Within DFT-PBEsol, the manganese–vacancy pair moving on the nickel sublattice in Ni (path: the lowest for long-range travel) (remark: a rival form or path lies close; the same calculation in RPBE missed its lab check) is found to have a lowest principal value of the migration dipole tensor, P_saddle − ⟨P_ground⟩ with the ground state averaged over its orientations (positive when it dilates the lattice) of -1.3 eV, a middle eigenvalue of ΔP = P_saddle − ⟨P_ground state⟩, with ⟨ ⟩ the average over orientations (positive for lattice expansion) of -0.2 eV and a max. principal value of the migration dipole tensor, transition state minus orientational average of the ground state (> 0 for expansion) of 8.3 eV.
Within DFT-PBEsol, Fe migration by the interstitial mechanism in alpha-quartz GeO2 in P3121 (path: the lowest for long-range travel along one line, charge +3) (remark: the supercell may bias an open shell's anisotropy; not checked against measurements) is found to have a lowest principal value of the migration dipole tensor, P_saddle − ⟨P_ground⟩ with the ground state averaged over its orientations (positive when it dilates the lattice) of -3.3 eV, a middle eigenvalue of ΔP = P_saddle − ⟨P_ground state⟩, with ⟨ ⟩ the average over orientations (positive for lattice expansion) of -1.2 eV and a max. principal value of the migration dipole tensor, transition state minus orientational average of the ground state (> 0 for expansion) of 4.8 eV.
Within DFT-PBEsol, nickel interstitial migration in cuprite Cu₂O (path: the lowest for long-range travel, charge +1) (remark: a rival form or path lies close; the supercell may bias an open shell's anisotropy; not checked against measurements) is found to have a lowest principal value of the migration dipole tensor, P_saddle − ⟨P_ground⟩ with the ground state averaged over its orientations (positive when it dilates the lattice) of -7.5 eV, a middle eigenvalue of ΔP = P_saddle − ⟨P_ground state⟩, with ⟨ ⟩ the average over orientations (positive for lattice expansion) of -6.0 eV and a max. principal value of the migration dipole tensor, transition state minus orientational average of the ground state (> 0 for expansion) of -3.4 eV.
The yttrium–vacancy pair moving on the indium sublattice in InP (path: the lowest for long-range travel, charge -3) was studied in hybrid DFT (HSE06) (remark: a rival form or path lies close; the same calculation in r2SCAN missed its lab check), where its lowest principal value of the migration dipole tensor, P_saddle − ⟨P_ground⟩ with the ground state averaged over its orientations (positive when it dilates the lattice) equals -6.4 eV, its middle eigenvalue of ΔP = P_saddle − ⟨P_ground state⟩, with ⟨ ⟩ the average over orientations (positive for lattice expansion) equals 0.5 eV and its max. principal value of the migration dipole tensor, transition state minus orientational average of the ground state (> 0 for expansion) equals 3.3 eV.
Within DFT (r2SCAN), Ru migration by the interstitial mechanism in zinc-blende AlAs in F-43m (path: the lowest for long-range travel, charge 0) (remark: not checked against measurements) is found to have a lowest principal value of the migration dipole tensor, P_saddle − ⟨P_ground⟩ with the ground state averaged over its orientations (positive when it dilates the lattice) of 2.0 eV, a middle eigenvalue of ΔP = P_saddle − ⟨P_ground state⟩, with ⟨ ⟩ the average over orientations (positive for lattice expansion) of 4.4 eV and a max. principal value of the migration dipole tensor, transition state minus orientational average of the ground state (> 0 for expansion) of 5.5 eV.